crystal, case, functional, remark, result
β-Si₃N₄(0001) surface with 6.0 NH₂/nm² and 6.0 NH/nm², "reaction N-H* + VCl4 → N-VCl3* + HCl (first ligand exchange), in-plane supercell area 1.50 nm²", transition-state theory on HSE06-D3(BJ)//r2SCAN+rVV10, r2SCAN+rVV10 missed its lab check on barriers; a lower path may exist, "lg(k/s⁻¹), adsorbed state → TS, at 400 °C 6.7"
"hydroxylated α-cristobalite SiO₂(101) (single silanols, 4.9 OH/nm²)", "reaction O-SiH(NMe2)2* + H2O → O-Si(NMe2)2(OH)* + H2 (co-reactant's ligand exchange; following O-H* + SiH(NMe2)3 → O-SiH(NMe2)2* + HNMe2; the grafted Si is bonded to one O of the surface), A_cell = 1.63 nm²", transition-state theory on HSE06-D3(BJ)//r2SCAN+rVV10 with a ωB97M-V cluster correction, r2SCAN+rVV10 missed its lab check on barriers; a higher saddle may lie on the way, log10(kf/s⁻¹) at 300 °C starting from the adsorbed pre-reaction complex -4.0; log10(kf/s⁻¹) at 400 °C starting from the adsorbed pre-reaction complex -1.6
"hydroxylated anatase TiO2(001), with 4.7 terminal OH per nm²", "reaction O-Ti(NMe2)3* → O-TiH(NMe2)2* + MeN=CH2 (β-hydride elimination; following O-H* + Ti(NMe2)4 → O-Ti(NMe2)3* + HNMe2; the grafted Ti is bonded to one O of the surface), 1.28 nm² cell", transition-state theory on RPBE//r2SCAN+rVV10, not checked against measurements; the saddle may be that of another motion; the starting surface has a lower form, "log10 of the rate coefficient for crossing the barrier, in s⁻¹, at 100 °C -15.6; log10 of the rate coefficient for crossing the barrier, in s⁻¹, at 200 °C -9.5; log10 of the rate coefficient for crossing the barrier, in s⁻¹, at 300 °C -5.6; log10 of the rate coefficient for crossing the barrier, in s⁻¹, at 400 °C -2.8"
otherwise hydrogen-terminated Si(001)-2×1 surface, "reaction GeCl3* + H* → GeCl2* + HCl(g) (elimination from an adsorbed fragment; the group's Cl leaves with the other site's H) at the two atoms of one dimer (Si-GeCl3 and Si-H), A_cell = 2.36 nm²", transition-state theory on RPBE//r2SCAN+rVV10, not checked against measurements; the products lie above the transition state; the saddle may be that of another motion, log_10 of the elementary rate constant k in s⁻¹ for passage over the barrier at T = 400 °C -3.0; log_10 of the elementary rate constant k in s⁻¹ for passage over the barrier at T = 600 °C 0.9; log_10 of the elementary rate constant k in s⁻¹ for passage over the barrier at T = 800 °C 3.4; log_10 of the elementary rate constant k in s⁻¹ for passage over the barrier at T = 1000 °C 5.1
"hydroxylated monoclinic ZrO₂ (1̄11) with terminal OH, bridging OH and H₂O densities of 2.3, 2.3 and 2.3 nm⁻² respectively", "reaction O-H* + InMe3 → O-InMe2* + CH4 (first ligand exchange), in-plane supercell area 1.33 nm²", transition-state theory on HSE06-D3(BJ)//r2SCAN+rVV10, r2SCAN+rVV10 missed its lab check on barriers; other bonds change too, "lg(k/s⁻¹), adsorbed state → TS, at 100 °C 5.0; lg(k/s⁻¹), adsorbed state → TS, at 200 °C 6.7; lg(k/s⁻¹), adsorbed state → TS, at 300 °C 7.8; lg(k/s⁻¹), adsorbed state → TS, at 400 °C 8.6"
bare monoclinic-phase HfO₂(1̄11), "reaction TiCl4 → TiCl3* + Cl* (dissociative adsorption), A_cell = 1.31 nm²", transition-state theory on r2SCAN+rVV10, this method missed its lab check on barriers, log10(kf/s⁻¹) at 100 °C starting from the adsorbed pre-reaction complex 7.3; log10(kf/s⁻¹) at 200 °C starting from the adsorbed pre-reaction complex 8.3; log10(kf/s⁻¹) at 300 °C starting from the adsorbed pre-reaction complex 9.0; log10(kf/s⁻¹) at 400 °C starting from the adsorbed pre-reaction complex 9.5
otherwise clean GaSb(110) surface, "reaction AsH2* + H* → AsH* + H2(g) (elimination from an adsorbed fragment; the group's H leaves with the other site's H) at two bonded surface atoms (Ga-AsH2 and Sb-H), in-plane supercell area 1.58 nm²", transition-state theory on HSE06-D3(BJ)//r2SCAN+rVV10, not checked against measurements, "log10 of the rate coefficient for crossing the barrier, in s⁻¹, at 400 °C 0.9; log10 of the rate coefficient for crossing the barrier, in s⁻¹, at 550 °C 2.9; log10 of the rate coefficient for crossing the barrier, in s⁻¹, at 700 °C 4.3"
clean InN(11-20), "reaction Mg(C5H5)2(g) → MgC5H5* + C5H5* (dissociative adsorption; MgC5H5 goes to the N atom and C5H5 to the In atom) at two top atoms that face each other across a trough (bare In and bare N), 1.40 nm² cell", transition-state theory on rev-vdW-DF2//r2SCAN+rVV10, r2SCAN+rVV10 missed its lab check on barriers; a higher saddle may lie on the way; a lower path may exist; the saddle may be that of another motion, "lg(k/s⁻¹), adsorbed state → TS, at 400 °C 3.8; lg(k/s⁻¹), adsorbed state → TS, at 550 °C 5.4; lg(k/s⁻¹), adsorbed state → TS, at 700 °C 6.6"
otherwise clean Si(001)-2×1 in which one C atom sits in the nearest like top site that has no bond to the site, "reaction SiH3* → SiH2* + H* (decomposition of an adsorbed fragment; the group's H moves to a surface Si atom that is three or more bonds from its site) at the two atoms of one dimer (Si-SiH3 and Si-H), in-plane supercell area 2.36 nm²", transition-state theory on RPBE//r2SCAN+rVV10, r2SCAN+rVV10 missed its lab check on barriers; a bare dimer is flat rather than buckled in some state; a lower path may exist; a spin crossing wasn't calculated; a structure isn't fully relaxed; its electronic state is in doubt, "log10 of the rate coefficient for crossing the barrier, in s⁻¹, at 400 °C 4.7; log10 of the rate coefficient for crossing the barrier, in s⁻¹, at 600 °C 6.5; log10 of the rate coefficient for crossing the barrier, in s⁻¹, at 800 °C 7.7; log10 of the rate coefficient for crossing the barrier, in s⁻¹, at 1000 °C 8.5"
"AlN(101̄0) surface, no adsorbates or surface termination groups", "reaction SiH3(NiPr2) → SiH3* + NiPr2* (dissociative adsorption), in-plane supercell area 0.93 nm²", transition-state theory on ωB97M-V//r2SCAN+rVV10, r2SCAN+rVV10 missed its lab check on barriers; a barrierless path may exist; a lower path may exist, "lg(k/s⁻¹), adsorbed state → TS, at 100 °C 4.2; lg(k/s⁻¹), adsorbed state → TS, at 200 °C 5.9; lg(k/s⁻¹), adsorbed state → TS, at 300 °C 7.1; lg(k/s⁻¹), adsorbed state → TS, at 400 °C 7.8"
GaN(101̄0) with every surface Ga capped by one NH₂ and every surface N by one H, "reaction N-GaMe2* + NH3 + NH3 → N-GaMe(NH2)* + CH4 + NH3 (co-reactant's ligand exchange; following N-H* + GaMe3 → N-GaMe2* + CH4; the grafted Ga is bonded to one N and one NH2 of the surface), A_cell = 0.99 nm²", transition-state theory on HSE06-D3(BJ)//r2SCAN+rVV10, r2SCAN+rVV10 missed its lab check on barriers; a higher saddle may lie on the way; a lower path may exist, log10(kf/s⁻¹) at 100 °C starting from the adsorbed pre-reaction complex -21.2; log10(kf/s⁻¹) at 200 °C starting from the adsorbed pre-reaction complex -14.3; log10(kf/s⁻¹) at 300 °C starting from the adsorbed pre-reaction complex -9.9; log10(kf/s⁻¹) at 400 °C starting from the adsorbed pre-reaction complex -6.8
"TiN(100) surface, no adsorbates or surface termination groups", "reaction SiH2I2 → SiH2I* + I* (dissociative adsorption), in-plane supercell area 1.16 nm²", transition-state theory on r2SCAN+rVV10, this method missed its lab check on barriers; a barrierless path may exist; its electronic state is in doubt, "lg(k/s⁻¹), adsorbed state → TS, at 100 °C 11.0; lg(k/s⁻¹), adsorbed state → TS, at 200 °C 11.3; lg(k/s⁻¹), adsorbed state → TS, at 300 °C 11.4; lg(k/s⁻¹), adsorbed state → TS, at 400 °C 11.5"